gaseous tetraisopropoxotitanium (Ti(OiPr)4), C atom (bonded to H, O and 2 C; one of 4 alike), isolated molecule by HSE06 ΔSCF on r2SCAN+rVV10 geometries -> C 1s core ionization energy (vacuum-level reference, calibrated using one measured peak) 291.81 eV, carbon 1s core-electron binding energy shift (ΔCEBE) from C bonded to 4 H in gaseous CH4 0.97 eV
fluorine-on-oxygen substitutional defect in amorphous indium-gallium-zinc oxide (In:Ga:Zn molar ratio of 2:1:3), at an O site with original Zn–O bonds of 1.98 and 2.02 Å and In–O bonds of 2.07 and 2.23 Å, E_F at the CBM, referenced to ½F2 and ½O2 by HISS (remark: a learned potential made the glass; not checked against measurements; one site in one model) -> E_f (q = +1) -0.40 eV
Si-doped InP (F-43m, 6.1×10²⁰ cm⁻³, 3.12% of In sites substituted), ordered doping with neutral centers, lattice parameters constrained to undoped r2SCAN+rVV10 values, excluding spin-orbit coupling by TASK on r2SCAN geometries (remark: the same calculation in HSE06 missed its lab check; the band is ill-defined at some k-points; the Fermi level is uncertain; the sampled k-points may miss some valleys) -> Fermi energy E_F above the valence-band maximum (VBM) 2.481 eV, blue shift of the absorption edge 0.743 eV
gas-phase dissociation Ni(CO)2(NCMe) → Ni(CO)2 + MeCN, NCMe: acetonitrile by ωB97M-V//ωB97X-D3(BJ) (remark: not checked against measurements) -> 0 K bond dissociation energy 0.89 eV
interstitial H near the interface of nitrided SiO2 on 4H-SiC(11-20), 5.3 Å into the 4H-SiC from interface 2, bonded to 1 C + 1 Si at charge +1, bonded to 4 Si at charge -1 by hybrid DFT (HSE06) (remark: one site in one model; a metastable level; this method missed its lab check; includes rebonding) -> vertical 0-to-+1 level measured from the valence band maximum of 4H-SiC -0.20 eV, E_rel (q: 0 → +1, after the vertical transition) 2.62 eV, ΔQ (+1/0) 1.8 amu^½ Å
intermediate in the addition reaction MoO2I2 + HCHO → Mo(HCOO)(OH)I2 in the gas phase, singlet, whose only reacting bonds are the old H-C and the new C-O by r2SCAN-D4//ωB97X-D3(BJ) (remark: not checked against measurements) -> H − H(separated reactants) at 298 K -12.6 kJ/mol
InGaZnO4 in the amorphous phase, Ga atom (with a share of the trapped electrons; neighbours O at 1.85, 1.88 and 1.94 Å; nearest metal In at 2.69 Å; 3.0 Å from the defect) at interstitial H (charge -1; as a hydroxyl; nearest metals Ga at 2.4 Å, Zn at 2.7 Å, In at 2.7 Å, Ga at 2.9 Å and Ga at 3.0 Å) by LAK ΔSCF on r2SCAN geometries (remark: not checked against measurements; a learned potential made the glass; metals trap two of the electrons, and in HSE06 such forms are almost never as stable as charge +1; includes a lasting rearrangement of the glass; without the cell's charged background, about 0.2 eV higher per unit of positive charge) -> Ga 2p core-level binding energy shift relative to the Ga average in the defect-free film -0.60 eV
monoclinic ZrO2, defect pair of the hydrogen interstitial and the hydrogen interstitial, defect charge +1, electron spin 1/2, point symmetry ~C1 by DD-PBE0 on HSE06 geometries (remark: this charge is never the stable one) -> total hydrogen spin population 0.01 electrons, total oxygen spin population 0.29 electrons, total zirconium spin population 0.69 electrons
4H-SiC (P63mc), interstitial C next to interstitial F, 4H polytype, charge -2, spin 1/2, about Cs symmetry, nucleus: Si with 4 C at 1.84 to 1.89 Å, 4.39 Å from the atom with the most spin, mean of 2 alike by DD-PBE0 on HSE06 geometries (remark: the isotropic part lacks core polarization) -> ²⁹Si isotropic hyperfine coupling constant -24.2 MHz, b(²⁹Si) (A∥ = a + 2b) -2.12 MHz
splitting of chemisorbed CO2 into adsorbed CO and an oxygen adatom on Al-terminated Al3Ta(110) by harmonic transition-state theory on rev-vdW-DF2 (remark: this method missed its lab check on barriers; the saddle has no imaginary mode on a rigid slab; a lower minimum than the products' lies just after the saddle) -> log10 of the reverse reaction rate per site in s⁻¹ at unit coverages and 300 °C 4.0
a stack of orthorhombic Hf0.5Zr0.5O2 between TiN(111) electrodes, interface 1 by DFT (r2SCAN) (remark: one small model of the interface; the same calculation in HSE06 failed its lab check on electron barriers) -> hole injection barrier from the electrode Fermi level into the oxide valence band 3.97 eV
rock-salt YTe (Fm-3m), r2SCAN structure by r2SCAN+SOC + Boltzmann transport with a constant mean free path (remark: the same calculation in r2SCAN missed its lab check; without dispersion, so weakly bound layers or chains may lie too far apart; the lattice has imaginary phonons at 295 K in one or more functionals) -> low-field Hall coefficient R_0 at T = 295 K -2.88 ×10⁻¹⁰ m³/C